At the DFT-r2SCAN level, a Ga atom (bonded to 4 O at 1.80 to 1.87 Å) (the lower in coupling of 2 such) in amorphous oxide of Ga and Zn in the atomic ratio 2:1 (quenched sample no. 1, free of defects) (remark: such values missed their lab check; a learned potential made the glass) shows a quadrupole coupling C_Q of ⁷¹Ga of -13.4 MHz and a field-gradient asymmetry η of 0.52. According to PBE0-D3(BJ)//ωB97X-D3(BJ), electron-impact ion-pair formation of Hf⁺ and F⁻ from gas-phase HfF (remark: not checked against measurements; includes a large, rough spin-orbit shift; an atom's spin-orbit lowering may be too small) has a thermochemical threshold energy at 0 K of 10.10 eV. According to ωB97M-V//ωB97X-D3(BJ), the gas-phase dissociative electron attachment e⁻ + MgH(NHMe) → MgH⁻ + NHMe (remark: not checked against measurements) has a thermochemical threshold energy at 0 K of 2.41 eV. According to r²SCAN ΔSCF on HSE06 geometries, a Si atom (bonded to 4 O at 1.60 to 1.65 Å; 3.4 Å from the defect's centre; 2.3 Å into the amorphous SiO2 from the interface) at interstitial H (charge +1; 2.1 Å into the amorphous SiO2 from the interface) in a stack of amorphous SiO2 capped with amorphous HfO2 (remark: atoms' shifts narrowly missed their lab check; one small model of the interface; the frozen core made Si's shifts 12% too large in test molecules; not converged with the cell's size) has a core-level Si 2p binding-energy shift (relative to the mean line inside the amorphous SiO2 without the defect) of 0.22 eV.